ZrCl$_{4}$ on clean Si(111)-(2×2) with adatoms and rest atoms, coverage 0.65 × 10¹⁴ cm⁻², molecular state
functional: r2SCAN+rVV10
remark: partly dissociated, with a bond stretched by over 18%; at best metastable, as a reacted form is lower in r2SCAN+rVV10
shortest Zr(adsorbate)-Si(surface) bond length: 2.75 Å
shortest Cl(adsorbate)-Si(surface) bond length: 2.22 Å
largest Zr-Cl bond length change, adsorbed minus free molecule: 0.467 Å